At the r2SCAN level, tetragonal ScPd5Al4 (No. 123) shows a lightness in the CIE L*a*b* color space of 77, a CIE 1976 a* coordinate of 7, a b* value of 24 and a CIELAB chroma of 25.

At the r2SCAN level, V2AuGa (P4/nmm) shows a lightness in the CIE L*a*b* color space of 78, a CIE 1976 a* coordinate of -1, a b* value of -2 and a CIELAB chroma of 2.

At the r2SCAN level, tetragonal AgGa14Al (No. 123) shows a lightness in the CIE L*a*b* color space of 97, a CIE 1976 a* coordinate of 0.00, a b* value of 0.00 and a CIELAB chroma of 0.00.

At the r2SCAN level, ScTaAl4 (F-43m) shows a lightness in the CIE L*a*b* color space of 82, a CIE 1976 a* coordinate of -1, a b* value of 2 and a CIELAB chroma of 2.

According to r2SCAN, FePd6Ga (P4/mmm) has a lightness in the CIE L*a*b* color space of 85, a CIE 1976 a* coordinate of -1, a b* value of 1 and a CIELAB chroma of 2.

According to r2SCAN, orthorhombic Y2IrSi3 (No. 69) has a lightness in the CIE L*a*b* color space of 73, a CIE 1976 a* coordinate of 1, a b* value of -2 and a CIELAB chroma of 2.

According to r2SCAN, tetragonal Y2ZnSi2 (No. 127) has a lightness in the CIE L*a*b* color space of 75, a CIE 1976 a* coordinate of -3, a b* value of -3 and a CIELAB chroma of 4.

At the r2SCAN level, tetragonal Pd4Pt5Cu (No. 123) shows a lightness in the CIE L*a*b* color space of 89, a CIE 1976 a* coordinate of 1, a b* value of 5 and a CIELAB chroma of 5.

At the r2SCAN level, Y2AgSi3 (Fmmm) shows a lightness in the CIE L*a*b* color space of 77, a CIE 1976 a* coordinate of -1, a b* value of 7 and a CIELAB chroma of 7.

According to r2SCAN, rhombohedral Zr3Ni8Pt (No. 160) has a lightness in the CIE L*a*b* color space of 82, a CIE 1976 a* coordinate of 2, a b* value of 6 and a CIELAB chroma of 6.

According to r2SCAN, RuIn2 (P4/mmm) has a lightness in the CIE L*a*b* color space of 62, a CIE 1976 a* coordinate of 4, a b* value of 3 and a CIELAB chroma of 5.

According to r2SCAN, tetragonal ZrRhIrIn (No. 119) has a lightness in the CIE L*a*b* color space of 76, a CIE 1976 a* coordinate of -1, a b* value of 2 and a CIELAB chroma of 2.

At the r2SCAN level, tetragonal Hf2ZrRu5B2 (No. 127) shows a lightness in the CIE L*a*b* color space of 77, a CIE 1976 a* coordinate of 0.00, a b* value of -4 and a CIELAB chroma of 4.

At the r2SCAN level, monoclinic Y2Sc2C3 (No. 12) shows a lightness in the CIE L*a*b* color space of 67, a CIE 1976 a* coordinate of 0.00, a b* value of 2 and a CIELAB chroma of 2.

According to r2SCAN, orthorhombic BaAg2GaAl (No. 44) has a lightness in the CIE L*a*b* color space of 82, a CIE 1976 a* coordinate of 0.00, a b* value of 3 and a CIELAB chroma of 3.

According to r2SCAN, Hf2Ta3Ru (P63/mmc) has a lightness in the CIE L*a*b* color space of 83, a CIE 1976 a* coordinate of -1, a b* value of 9 and a CIELAB chroma of 9.

According to r2SCAN, orthorhombic Y3Rh3Zn (No. 63) has a lightness in the CIE L*a*b* color space of 77, a CIE 1976 a* coordinate of 3, a b* value of 2 and a CIELAB chroma of 4.

At the r2SCAN level, SrRhZn2 (R-3m) shows a lightness in the CIE L*a*b* color space of 82, a CIE 1976 a* coordinate of -2, a b* value of 4 and a CIELAB chroma of 5.

According to r2SCAN, orthorhombic Sr3LaB24 (No. 65) has a lightness in the CIE L*a*b* color space of 58, a CIE 1976 a* coordinate of -4, a b* value of -6 and a CIELAB chroma of 7.

According to r2SCAN, hexagonal Zr6BSb2 (No. 189) has a lightness in the CIE L*a*b* color space of 77, a CIE 1976 a* coordinate of 1, a b* value of 12 and a CIELAB chroma of 12.

According to r2SCAN, cubic ZrV4W (No. 216) has a lightness in the CIE L*a*b* color space of 84, a CIE 1976 a* coordinate of -2, a b* value of 2 and a CIELAB chroma of 3.

According to r2SCAN+rVV10, tetragonal europium(III) oxyiodide (No. 129) has a lightness in the CIE L*a*b* color space of 41, a CIE 1976 a* coordinate of -3, a b* value of -2 and a CIELAB chroma of 4.

At the r2SCAN level, orthorhombic Y2Au5Al8Si2 (No. 65) shows a lightness in the CIE L*a*b* color space of 72, a CIE 1976 a* coordinate of 9, a b* value of 6 and a CIELAB chroma of 10.

At the r2SCAN level, tetragonal HfAg2 (No. 139) shows a lightness in the CIE L*a*b* color space of 78, a CIE 1976 a* coordinate of 0.00, a b* value of 2 and a CIELAB chroma of 2.

At the r2SCAN level, orthorhombic Y2IrAs (No. 38) shows a lightness in the CIE L*a*b* color space of 75, a CIE 1976 a* coordinate of -5, a b* value of -1 and a CIELAB chroma of 5.

At the r2SCAN level, orthorhombic LaAu3Sn (No. 63) shows a lightness in the CIE L*a*b* color space of 83, a CIE 1976 a* coordinate of 1, a b* value of 6 and a CIELAB chroma of 6.

According to r2SCAN, tetragonal BaIrZnAl2 (No. 123) has a lightness in the CIE L*a*b* color space of 72, a CIE 1976 a* coordinate of -1, a b* value of -2 and a CIELAB chroma of 3.

According to r2SCAN, tetragonal La2MgRuC (No. 123) has a lightness in the CIE L*a*b* color space of 78, a CIE 1976 a* coordinate of -2, a b* value of 5 and a CIELAB chroma of 5.

According to r2SCAN, DyAsSe (Pnma) has a lightness in the CIE L*a*b* color space of 72, a CIE 1976 a* coordinate of -2, a b* value of 11 and a CIELAB chroma of 12.

According to r2SCAN, orthorhombic Hf4Al11Si (No. 47) has a lightness in the CIE L*a*b* color space of 81, a CIE 1976 a* coordinate of 0.00, a b* value of 3 and a CIELAB chroma of 3.

According to r2SCAN, tetragonal YZrSi (No. 129) has a lightness in the CIE L*a*b* color space of 75, a CIE 1976 a* coordinate of -4, a b* value of 1 and a CIELAB chroma of 4.

According to r2SCAN, hexagonal Zr2NiAs2 (No. 194) has a lightness in the CIE L*a*b* color space of 77, a CIE 1976 a* coordinate of 5, a b* value of 7 and a CIELAB chroma of 9.